* Mn substituting for Si at the coincidence interface of B20 CoSi(001) with Ti-terminated TiN(111), one solute atom per 1.15 nm², matched at 6:15 surface cells, rotated by 0°, TiN strained by 1.5% and -2.4%: DFT (r2SCAN) (remark: not checked against measurements; an idealized interface, with no sites tried inside the TiN; r2SCAN probably overstates its magnetism; the host has moments that may be an artifact; the interface was relaxed in a higher electronic state; the conductor would break within itself first) E_seg,FS (substitutional site in bulk CoSi, solute on the CoSi fracture surface, negative if favourable) -0.34 eV
* cubic boron nitride, B-site Li, chemical potentials referenced to the elemental phases: rev-vdW-DF2 with HSE06 band edges (remark: not checked against measurements) ΔH_f (E_F = E_VBM + E_g/2) 4.39 eV, energetically most favorable charge state, Fermi level halfway between VBM and CBM -2 e
* a-In-Ga-O (cation ratio In:Ga = 1:1), In atom (with a share of the trapped electrons; neighbours O at 2.13 and 2.21 Å; nearest metal Ga at 3.15 Å; 2.82 Å from the defect) at interstitial H (charge -1; as a hydroxyl; nearest metals Ga at 2.4 Å, In at 2.7 Å, In at 2.8 Å, Ga at 3.0 Å and Ga at 3.1 Å): r2SCAN ΔSCF (remark: not checked against measurements; a learned potential made the glass; it may ionize in a larger cell; metals trap two of the electrons, and in HSE06 such forms are almost never as stable as charge +1; without the cell's charged background, about 0.2 eV higher per unit of positive charge) In 3d BE shift vs. mean In BE of the defect-free film -0.88 eV
* a-Ga-Zn-O (cation ratio Ga:Zn = 1:2), Zn atom (bonded to 4 O; 3.21 Å from the defect) at an O vacancy holding two H (charge 0; as two H on metals; the missing O was bonded to 1 Ga and 3 Zn; nearest metals Zn at 2.0 Å, Ga at 2.2 Å, Zn at 2.3 Å, Zn at 2.3 Å and Ga at 3.3 Å): DFT (r2SCAN) (remark: not checked against measurements; a learned potential made the glass; with the core hole its sign may differ) initial-state ΔBE(Zn 1s) vs. the Zn mean in the defect-free film 0.50 eV, Zn 1s binding energy shift in the initial-state approximation, relative to the same atom without the defect 0.16 eV
* orthorhombic hafnium dioxide (#29), Hf-site Ta, charge -1, spin 1, about C1 symmetry, nucleus: Hf with 7 O at 2.05 to 2.23 Å, 3.42 Å from the atom with the most spin, mean of 2 alike: DD-PBE0 on HSE06 geometries (remark: hardly checked against measurements for such a metal; the electron may be partly the host's own; the isotropic part lacks core polarization) ¹⁷⁷Hf isotropic hyperfine parameter a_iso 8.24 MHz, dipolar ¹⁷⁷Hf hyperfine coupling constant T (A∥ = a_iso + 2T) -0.24 MHz
* Ge monomer on Mo(211): r2SCAN+rVV10 (remark: the slab's magnetism may be an artefact) adatom–Mo bond length (shortest) at the most stable site 2.57 angstrom, Δz from the clean surface's topmost atom, at the most stable binding site 1.18 angstrom, Bader charge at the lowest-energy site -0.57 e, magnitude of the Hirshfeld atomic spin population N↑ − N↓ of the adatom at the minimum-energy site 0.00 μ_B
* bare (110) surface of InAs, etch step *InBr2 + HBr(g) → *InBr2-Br + H (on 1 Br) (HBr splitting its H-Br bond; once the site has reacted with 2 HBr), simulation box with 1.57 nm² in-plane area: r2SCAN+rVV10 (remark: the reference surface relaxed to a lower form; the saddle covers only a later part of the step; the site starts with other ligands than the equation's; so low a frequency is only rough) ν_imag(TS) (lower bound) 49 cm⁻¹
* SiH3Br* dissociation to SiH2Br* and H* on C54-phase TiSi2(131) with mixed Si/Ti termination (indexed with a < b < c): r2SCAN+rVV10//rev-vdW-DF2 (remark: not checked against measurements) energy of reaction with all species adsorbed separately -0.28 eV
* interstitial K in amorphous Cu50Ta50, initial guess: largest voids, structure relaxed, mean across sites: DFT (r2SCAN) (remark: a learned potential made the glass) atoms-in-molecules (AIM) charge on K at the saddle of the easiest diffusion jump 0.52 e, Bader volume of K at the saddle point of the lowest-barrier hop 13.8 Å3, magnetic moment of K at the saddle point of the lowest-barrier hop 0 μ_B, nearest-neighbor distance of K at the saddle point of the lowest-barrier hop 2.56 angstrom
* metal-insulator-metal stack (amorphous HfO2, W(110) electrodes, O excess of 6.2 atoms/nm²), W atom (bonded to 3 O at 2.07 to 2.29 Å and 6 W at 2.71 to 3.31 Å; bonded to the added O; in the electrode's outer plane) at interstitial O (1.3 Å outside the electrode's outer plane) in a stack: r2SCAN ΔSCF (remark: atoms' shifts narrowly missed their lab check; one small model of the interface; the stack has a lower, rebuilt form; includes a wider rearrangement of the stack) W 4f7/2 BE (vs. E_F, calibrated to one measured line) 31.76 eV, W 4f BE shift vs. the mean BE inside the defect-free electrode 0.68 eV
* m-Hf0.5Zr0.5O2 (-111) slab in vacuum (P21/c, 6 cation layers), alternating Hf/Zr cation planes, unpassivated, 2 Sc_Hf + 1 V_O per 44 Å² surface cell, dopants in the subsurface (second) cation layer: r2SCAN+rVV10 (remark: not checked against measurements; includes a move of the O vacancy to the surface) ECN_av(Sc) 6.6, avg. bond length (Sc) 2.171 angstrom, average Bader charge of Sc 2.12 e, Sc–Sc nearest-neighbour separation 3.39 angstrom, distance from the O vacancy to the nearest Sc atom 4.50 angstrom, change in bond vectors far from the dopant atoms (mean) 0.05 angstrom
* the gas-phase reaction Hf(MeCp)2(CH3)2 + SiF(OH)(OSiH3)2 → Hf(OSiF(OSiH3)2)(MeCp)2(CH3) + CH4, second reactant: a molecular model of a silanol beside a fluoride; surface modeled: silica: PBE0-D3(BJ)//ωB97X-D3(BJ) (remark: not checked against measurements) activation enthalpy at 298 K relative to the separated reactants on the singlet surface -2.6 kJ/mol
* decomposition of surface-bound CH3CH2OH to surface-bound CH3CHOH and hydrogen adatom on Pt(111): optB88-vdW//rev-vdW-DF2 (remark: not checked against measurements) energy of reaction with all species adsorbed separately -0.20 eV
* gaseous WO(CH3O)3F: ωB97X-D3(BJ) net dipole moment 2.22 D
* initially bare ZrN(100), after adsorbing 4.8 Cl per nm², 0.84 nm² cell: RPBE//r2SCAN+rVV10 work function 5.45 eV, work-function difference, modified minus unmodified surface 3.32 eV
* amorphous mixed oxide of indium, gallium and zinc in the atomic proportions 2:1:3, O atom (neighbours Zn at 1.92 Å (which has 4 O), Ga at 2.07 Å (5 O), Zn at 2.24 Å (5 O), In at 2.30 Å (5 O), In at 2.34 Å (5 O); 2.88 Å from the defect) at an O vacancy (charge +2; the missing O was bonded to 3 In and 1 Zn; nearest metals In at 2.3 Å, In at 2.3 Å, In at 2.4 Å, Zn at 2.8 Å and Zn at 3.3 Å): HSE06 on r2SCAN geometries (remark: such values missed their lab check; a learned potential made the glass) ¹⁷O NMR quadrupolar coupling parameter C_Q -1.06 MHz, electric-field-gradient (EFG) asymmetry η 0.80
* gas-phase dissociative electron attachment e⁻ + CoCp(NMe3) → CoCp⁻ + NMe3: PBE0-D3(BJ)//ωB97X-D3(BJ) (remark: not checked against measurements; a structure keeps a stray imaginary mode) thermodynamic threshold (T = 0 K) 0.57 eV
* gas-phase ligand exchange VOCl3 + Al(N(CH3)2)3 → VO(N(CH3)2)Cl2 + Al(N(CH3)2)2Cl: transition-state theory with Eckart tunneling on ωB97M-V//ωB97X-D3(BJ) (remark: not checked against measurements; one step's saddle wasn't found in DFT; overstated, as the saddle lies below the reactants) log₁₀[k_∞(100 °C)/(cm³ molec⁻¹ s⁻¹)] -11.1, log₁₀[k_∞(200 °C)/(cm³ molec⁻¹ s⁻¹)] -12.3, log₁₀[k_∞(300 °C)/(cm³ molec⁻¹ s⁻¹)] -13.0, log₁₀[k_∞(400 °C)/(cm³ molec⁻¹ s⁻¹)] -13.4
* gaseous Ni(PH3)⁻, doublet, in loosely held pieces, anion of: (phosphine)nickel: ωB97X-D3(BJ) d(Ni–P) 3.933 angstrom
* alpha-aluminium oxide (#167), O-site F neighboring Al-site Mg, charge -1, spin 1/2, about C1 symmetry, nucleus: Al with 5 O at 1.83 to 2.04 Å, with the most spin: DD-PBE0 on HSE06 geometries (remark: this charge is never the stable one) ²⁷Al quadrupolar coupling constant -8.20 MHz, spin-up minus spin-down electron count in the atom's Voronoi cell 0.299 electrons
* F-covered SiO2(0001) (α-quartz, 9.7 F/nm²), etch step (*O)SiF3 + H2O(g) → *OH + SiF3(OH)(g) (H2O breaking the last Si-O back bond; once the site has reacted with 1 HF), simulation box with 1.44 nm² in-plane area: HSE06-D3(BJ)//r2SCAN+rVV10 (remark: one edge is a state of the slab's back) calculated initial thin-slab band gap including surface states 7.74 eV, E_HOMO − E_vac of the slab before reaction -10.19 eV, lowest unoccupied orbital energy of the initial slab on the absolute vacuum scale -2.46 eV, calculated thin-slab bandgap (transition state, surface states included) 7.63 eV, calculated post-step slab gap (thin slab, incl. surface states, free of gaseous products) 7.43 eV, top of the slab's occupied states relative to vacuum at the end of the step, with any evolved gas removed -9.88 eV
* 4H-carborundum (#186), C-site S neighboring the O interstitial, 4H polytype, charge +1, spin 1/2, on the quasi-cubic site of C, about C1 symmetry, nucleus: Si with 4 C at 1.81 to 1.89 Å, 1.81 Å from the atom with the most spin: hybrid DFT (HSE06) (remark: this charge is never the stable one; the isotropic part lacks core polarization) ²⁹Si principal hyperfine coupling constant (smallest in magnitude) 27.9 MHz, ²⁹Si principal hyperfine coupling constant (intermediate in magnitude) 30.4 MHz, largest-magnitude principal component of A(²⁹Si) 32.4 MHz
* (0001)-oriented hexagonal La2O3 with a hydroxylated surface carrying 10.0 OH sites per nm², C atom (in C4H12N2Ti; bonded to 3 H and N; one of 4 alike) of the adsorbed product of the step O-H* + O-Ti(NMe2)3* → (O)2Ti(NMe2)2* + HNMe2 (earlier: Ti(NMe2)4 binds at O-H and loses NMe2 as HNMe2), adsorbed at an areal density of 0.83/nm²: PBEsol ΔSCF on r2SCAN+rVV10 geometries (remark: its lab check passed, but had no case like this; one of several forms of this termination; the surface is metastable, as it has a lower form; the product may have lower forms; a little less sure, as it converged slowly) binding energy E_b of the carbon 1s level with respect to the vacuum level of the surface without adsorbates (calibrated to one measured line) 289.66 eV
* amorphous mixed oxide of indium, gallium and zinc in the atomic proportions 5:1:6, Zn atom (bonded to 5 O; 3.98 Å from the defect) at an O vacancy holding one H (charge +1; as H on metal; the missing O was bonded to 4 Zn; nearest metals Zn at 1.9 Å, Zn at 1.9 Å, Zn at 1.9 Å, Zn at 2.2 Å and Ga at 3.4 Å): LAK on r2SCAN geometries (remark: such values missed their lab check; a learned potential made the glass) ⁶⁷Zn quadrupolar coupling constant C_Q 18.8 MHz
* α-AlF3(11-20) surface, ligand transfer F* + AlCl(CH3)2 → CH3* + AlFCl(CH3), which hands CH3 to a top Al atom (originally bonded to 5 F), periodic surface cell, 1.39 nm² in area: r2SCAN+rVV10 change in zero-point energy from the adsorbed state to the transition state -0.03 eV, zero-point contribution to the energy of the transition state above the separated reactants 0.05 eV, zero-point correction to the adsorption energy before reaction 0.08 eV, ZPE(separated products) − ZPE(separated reactants) 0.01 eV
* Si-substituted GaP (F-43m, Ga-site dopant fraction 6.25%, dopant concentration 1.5×10²¹ cm⁻³), periodic dopants in charge state q = 0, undoped lattice parameters from r2SCAN, w/o SOC: HSE06 on r2SCAN geometries (remark: not checked against measurements) VBM energy of the doped crystal relative to the pristine VBM, after alignment at the host cores -0.108 eV, valence-band-edge spectral weight after doping 97 %, VBM weight on Si 0.7 %, energy shift of the bottom of the conduction band on doping, with the cores of the host atoms lined up -0.191 eV, unfolded spectral weight of the conduction band minimum 95 %, percentage contribution of silicon to the conduction band minimum (CBM) 5.8 %
* O-precovered Ru(0001) (0.25 ML, hcp sites, 2×2), Hf atom (in C13H17HfO; bonded to O and 10 C, and to O of the surface) of reacted Hf(MeCp)2Me(OMe) (split into C13H17HfO (on O) and CH3 (on Ru)), adsorbed at an areal density of 0.57/nm²: r2SCAN+rVV10 (remark: other products may be lower) bond distance R(Hf–O) 1.93 angstrom, smallest bond length d(Hf–C) 2.51 angstrom, longest Hf–C bond length 2.59 angstrom, adsorbate–substrate bond distance d(Hf–O) 2.12 angstrom, height h above the top non-H atom of the adsorbate-free slab 2.3 angstrom
* reaction Cu(dmap)* → Cu(CH3N(CH2)CH2CH(CH3)O)* + H* on Al/Cu-terminated θ-CuAl2(101), dmap: 1-dimethylamino-2-propoxide: RPBE//rev-vdW-DF2 activation barrier relative to the adsorbed reactant 1.73 eV
* Mo-site-doped 2H-MoSe2 (P63/mmc) with an atomic ratio Fe/(Mo + Fe) of 4.17% (6.7×10²⁰ cm⁻³), bulk layered crystal, periodic array of neutral dopants, at the undoped r2SCAN+rVV10 lattice, second-lowest competing form, site symmetry -6m2: r2SCAN+rVV10 (remark: not checked against measurements) ΔE with respect to the energetically preferred structure of site symmetry mm2 0.14 eV, average Fe nearest-neighbor distance 2.542 angstrom, Fe displacement from the substitutional site 0.00 angstrom, M_tot per dopant 2 μ_B
* S on the Co site at the CSL interface between Si-terminated CoSi2(111) and Ti(0001), areal solute density 1/0.86 nm⁻², commensurate 7:12 surface cells, θ = 10.9°, ε(Ti) = -2.2%, -2.2%: RPBE (remark: not checked against measurements; an idealized interface, with no sites tried inside the Ti; the partner has distorted; a lower, rearranged form isn't counted; may depend strongly on the coverage; the interface was relaxed in a higher electronic state) min E_seg vs. substitutional solute in bulk CoSi2 (E_seg < 0: segregation favored) -0.15 eV
* chemisorbed H atom on acac-modified Rh(211) (ligand density 1.7 nm⁻²), 1.78 nm² cell, acac: acetylacetonate: optB88-vdW//rev-vdW-DF2 (remark: the same calculation in rev-vdW-DF2 missed its lab check on clean surfaces; the clean surface's cell may differ in width) ΔE_ads relative to the clean surface (positive = weaker adsorption) -0.01 eV
* Si(100)-2×1 fully covered by Cl-Si-Si-Cl dimers, one impact of a neutral 75 eV Ar atom, normal incidence, aimed at a point 0.1 Å from the middle of the widest gap between the top atoms, trajectory passing 1.90 Å from a Si atom 1.2 Å below the top and 0.15 Å from a Si atom 2.5 Å below the top, slab at 0 K, at peak force on the projectile: PBEsol on r2SCAN geometries (remark: not checked against measurements; one trajectory, not a mean) potential energy U, with U = 0 for the slab at rest and the projectile infinitely far away 33.65 eV